DFT (r2SCAN) gives SrThCl6 (space group R-3) an energy of formation of -2.60 eV per atom.
hybrid DFT (HSE06) gives MgScRu (space group P-62m) (remark: doubtful: it includes the strain energy of another functional's geometry) an energy of formation of -0.29 eV per atom.
DFT-PBEsol predicts that YSc4AlN6 (space group P-3m1) has an energy of formation of -1.86 eV per atom.
DFT (r2SCAN) predicts that Hg7SeTe6 (space group R3m) has an energy of formation of -0.20 eV per atom.
mBEEF gives Pt2ZnAl (space group P4/mmm) an energy of formation of -0.91 eV per atom.
hybrid DFT (HSE06) predicts that In2Sn (space group C2/m) (remark: doubtful: it relaxed to a cell whose proportions differ from the given one's by over 8%) has an energy of formation of 0.05 eV per atom.
hybrid DFT (HSE06) gives BaMgAg2Au (space group Imm2) an energy of formation of -0.35 eV per atom.
AM05 gives Ni2Ag3 (space group R-3m) (remark: doubtful: it includes the strain energy of another functional's geometry) an energy of formation of 0.24 eV per atom.
DFT (r2SCAN) predicts that HfZrInN (space group P-3m1) has an energy of formation of -1.18 eV per atom.
mBEEF gives Ta3Mo4 (space group R-3m) (remark: doubtful: it includes the strain energy of another functional's geometry) an energy of formation of -0.19 eV per atom.
optPBE-vdW gives CoSn (space group P21/m) an energy of formation of 0.08 eV per atom. When CoSn (P6/mmm) is measured, the formation enthalpy is -7 kcal/mol (298 K).
r²SCAN+D3(BJ)-ATM+SOC gives Zr3PdZn2 (space group P4mm) an energy of formation of -0.39 eV per atom.
MACE-MPA-0 (machine-learned potential) gives WCuAl (space group Imma) an energy of formation of -0.06 eV per atom.
DFT (r2SCAN) gives ZnCdCu4O6 (space group Pmm2) an energy of formation of -0.89 eV per atom.
PET-MAD-S 1.6 (machine-learned potential) predicts that Nb3Te4 (space group P63/m) has an energy of formation of -0.56 eV per atom.
MS2 gives Zr2MoC2N (space group P-3m1) an energy of formation of -0.92 eV per atom.
hybrid DFT (HSE06) predicts that BaTiPb2O6 (space group P4mm) has an energy of formation of -2.01 eV per atom.
MS1 predicts that CuHg2GaS4 (space group I-42m) has an energy of formation of -0.32 eV per atom.
RPA@r²SCAN predicts that RbRhO2 (space group R-3m) has an energy of formation of -1.20 eV per atom.
HSE06+D3(BJ) gives ordered Hf0.5Zr0.5STe (space group Cm) an energy of formation of -1.44 eV per atom.
optB86b-vdW predicts that HfTaCSb (space group P-6m2) has an energy of formation of -0.60 eV per atom.
r²SCAN+rVV10 gives LiLuPtSn (space group F-43m) an energy of formation of -0.99 eV per atom.
WC predicts that Zr6CO5 (space group P4/mmm) (remark: doubtful: it includes the strain energy of another functional's geometry) has an energy of formation of -2.27 eV per atom.
optB88-vdW predicts that ScLu3Zr2 (space group P-62m) (remark: doubtful: it includes the strain energy of another functional's geometry) has an energy of formation of 0.02 eV per atom.